First-principles data

| Crystal | Case | Method | Remark | Lowest stable charge [e] |
|---|---|---|---|---|
| α-Ge | W_i | DD-RSH-CAM | a lower state may be missing; a further charge may be stable; this method missed its lab check | 0.00 |